DFT results

1. Cd2Zn3S5(100) surface (space group C2, monoclinic), t_film = 4.4 Å: HSE IP 6.75 eV
2. Zr2RuGe2(100) surface (space group P4/mbm, tetragonal), t_film = 12.9 Å: r²SCAN electronic DOS in a window of about ±0.2 eV centered on the Fermi energy 0.597 states/eV per atom